DFT results

La_Zr in m-zirconium dioxide (charge 0, spin 1/2, about C1 symmetry, nucleus: Zr with 7 O at 2.03 to 2.33 Å, 3.93 Å from the atom with the most spin) was studied in DD-PBE0 on HSE06 geometries (remark: a lower, rearranged state exists), where its C_Q(⁹¹Zr) equals 23.8 MHz and its net unpaired spin inside the atomic Voronoi polyhedron equals 0.005 electrons.

Within r2SCAN on HSE06 geometries, Ga_Hf in HZO in #7 (polar orthorhombic phase, Hf and Zr in alternate (001) planes, charge +1, spin 1, about C1 symmetry, nucleus: Zr with 7 O at 2.02 to 2.35 Å, 2.35 Å from the atom with the most spin) (remark: a lower, rearranged state exists) is found to have a C_Q(⁹¹Zr) of -40.7 MHz and a net unpaired spin inside the atomic Voronoi polyhedron of -0.011 electrons.